DFT results

| formula | space group | case | theory | remark | maximum zone-center phonon frequency (no LO-TO splitting) [cm-1] |
|---|---|---|---|---|---|
| Ag$_{3}$Li | Pm-3m | cell parameters taken from PtAg$_{3}$ | r2SCAN meta-GGA | without LO-TO splitting | 291 |
| NbGa3 | I4/mmm | +0.8% uniaxial strain along [001] | r2SCAN meta-GGA | without LO-TO splitting | 250 |
| CdN$_{2}$Sn | I-42d | - | PET-MAD-S 1.6 (machine-learned potential) | without LO-TO splitting | 660 |
| Mg$_{3}$O$_{4}$V | P2/c | under biaxial strain of -1.2% in the (100) plane | r2SCAN meta-GGA | without LO-TO splitting | 608 |
| Al$_{3}$Bi$_{3}$Cd$_{2}$Te$_{3}$Zn | Cm | - | DFT (PBEsol) | without LO-TO splitting | 295 |
| MgZn2Ge3As6 | C2 | - | r2SCAN meta-GGA | without LO-TO splitting | 331 |
| F | P6$_{3}$/m | - | HSE06+D3 | without LO-TO splitting | 1099 |
| hcp Au | P6$_{3}$/mmc | uniaxial strain ∥ [11-20]: -1% | SevenNet-0 (machine-learned potential) | without LO-TO splitting | 108 |
| Cl$_{4}$Pb | I-42m | under 1.5 GPa pressure | PET-OMat-S+D3(BJ) (machine-learned potential) | without LO-TO splitting | 327 |
| InBi | P4/nmm | +2.25% shear strain between [100] and [001] | optB88-vdW | without LO-TO splitting | 111 |
| Ba$_{3}$O$_{8}$Sb$_{2}$ | R-3m | +2.4% biaxial strain parallel to (0001), zero out-of-plane strain | HSE06 hybrid DFT | without LO-TO splitting | 780 |
| TaV2N | C2/m | - | PET-OMat-S (machine-learned potential) | without LO-TO splitting | 683 |